beta-Ga2O3 [C2/m], Ni on Ga's site, octahedral Ga site, charge +1, no free-carrier scattering, 1e20 defects/cm³ by r2SCAN + T-matrix and Boltzmann transport (remark: this method missed its lab check on dopants that give free carriers; the change in the bonds probably reaches beyond the atoms calculated) → average defect scattering rate of 1.5 THz phonons from mass contrast alone 0.011 ns⁻¹, average defect scattering rate of 2 THz phonons from mass contrast alone 0.039 ns⁻¹, average defect scattering rate of 3 THz phonons from mass contrast alone 0.20 ns⁻¹, average defect scattering rate of 4 THz phonons from mass contrast alone 1.6 ns⁻¹, average defect scattering rate of 6 THz phonons from mass contrast alone 2.8 ns⁻¹
ZnInGaO4 [R3m], Gd on In's site, ordered model, neutral, 1e20 defects/cm³ by r2SCAN + T-matrix and Boltzmann transport (remark: this method missed its lab check; the real, disordered material conducts heat much less well) → average defect scattering rate of 0.5 THz phonons from mass contrast alone 0.0022 ns⁻¹, average defect scattering rate of 1 THz phonons from mass contrast alone 0.038 ns⁻¹, average defect scattering rate of 1.5 THz phonons from mass contrast alone 0.24 ns⁻¹, average defect scattering rate of 2 THz phonons from mass contrast alone 1.1 ns⁻¹, average defect scattering rate of 3 THz phonons from mass contrast alone 9.1 ns⁻¹, average defect scattering rate of 4 THz phonons from mass contrast alone 15 ns⁻¹
wurtzite indium(III) nitride, vanadium dopant on an indium site, defects of charge +2 at 1 × 10²⁰ cm⁻³, no scattering by free electrons or holes by PBEsol (partly with r2SCAN force constants) + T-matrix and Boltzmann transport (remark: the same calculation in r2SCAN missed its lab check on dopants that give free carriers; the change in the bonds probably reaches beyond the atoms calculated; from a small supercell, whose images affect the defect strongly; the host's gap nearly or wholly closes in this functional) → average defect scattering rate of 0.5 THz phonons from mass contrast alone 0.0065 ns⁻¹, average defect scattering rate of 1 THz phonons from mass contrast alone 0.10 ns⁻¹, average defect scattering rate of 1.5 THz phonons from mass contrast alone 0.50 ns⁻¹, average defect scattering rate of 2 THz phonons from mass contrast alone 1.6 ns⁻¹, average defect scattering rate of 3 THz phonons from mass contrast alone 15 ns⁻¹, average defect scattering rate of 4 THz phonons from mass contrast alone 38 ns⁻¹